Computed values

With r2SCAN+rVV10, we obtain for the reaction Mo(CO)6 → Mo(CO)5* + CO at a full inhibitor layer of butyltrihydroxysilane (bound by Si(nBu)(OH)3 + H* → SiC4H11O2* + H2O; 2.8 per nm²), less one molecule per cell, on a-SiO2 slab with 4.1 surface OH per nm² (simulation cell cross-section 1.45 nm²) (remark: not checked against measurements; one patch of a glass that a learned potential made; the slab has a lower form) an energy of the adsorbed products relative to the separated reactants of 0.35 eV.